DFT results

## Bi3SbSeTe5 (Pm, monoclinic), -2.4% uniaxial deformation along [100]
PET-MAD-S 1.6+D3(BJ) (machine-learned potential) results
strain-induced change in total energy: 2.411 meV per atom
applied uniaxial stress (σ > 0 for tension): -0.935 GPa

## Nb3NiZn intermetallic (I4mm, tetragonal), +1.6% uniaxial deformation along [100]
PET-OMAD-S (machine-learned potential) results
strain-induced change in total energy: 0.884 meV per atom
applied uniaxial stress (σ > 0 for tension): 1.115 GPa

## Al4Te2SeS (P3m1, trigonal), -3% equibiaxial strain in (0001)
r²SCAN+D4 results
strain-induced change in total energy: 18.00 meV per atom
⟨σ∥⟩ (tension positive): -3.670 GPa

## Cu3Au-type Ni3Mn, +1% equibiaxial strain in (111)
PET-OMat-S (machine-learned potential) results
strain-induced change in total energy: 2.641 meV per atom
⟨σ∥⟩ (tension positive): 3.674 GPa

## GeBiSbTe4, sheet, -0.5% biaxial strain in its plane
SevenNet-l3i5 (machine-learned potential) results
strain-induced change in total energy: 0.295 meV per atom
avg. in-plane σ2D (tension > 0): -0.413 N/m

## barium titanium tin oxide (Ba3Ti2SnO9) (Cmmm, orthorhombic), +2.4% uniaxial deformation along [100]
GGA-PBE results
strain-induced change in total energy: 5.812 meV per atom
applied uniaxial stress (σ > 0 for tension): 5.703 GPa

## Zn2SSe (P3m1), +3% biaxial strain in the (0001) plane
revPBE+D3 results
strain-induced change in total energy: 14.99 meV per atom
⟨σ∥⟩ (tension positive): 3.928 GPa

## ZrTiGe2 (Amm2), +2% biaxial strain in the (001) plane
PET-MAD-S 1.6 (machine-learned potential) results
strain-induced change in total energy: 9.589 meV per atom
⟨σ∥⟩ (tension positive): 4.174 GPa

## W2PtNi intermetallic (Pmmm, orthorhombic), +1.5% equibiaxial strain in (001)
EAM (force field) results
strain-induced change in total energy: 5.219 meV per atom
⟨σ∥⟩ (tension positive): 3.585 GPa

## Cd2PI (P3m1, trigonal), -2.4% equibiaxial strain in (0001)
LDA results
strain-induced change in total energy: 12.08 meV per atom
⟨σ∥⟩ (tension positive): -2.789 GPa

## SnTiPbBaO6 (F-43m, cubic), +2.4% uniaxial deformation along [001], cell otherwise fixed
LDA results
strain-induced change in total energy: 6.296 meV per atom
applied uniaxial stress (σ > 0 for tension): 6.810 GPa

## GeBi2Te4, 2D slab, biaxially strained in plane by +2%
GGA-PBEsol results
strain-induced change in total energy: 5.276 meV per atom
avg. in-plane σ2D (tension > 0): 1.980 N/m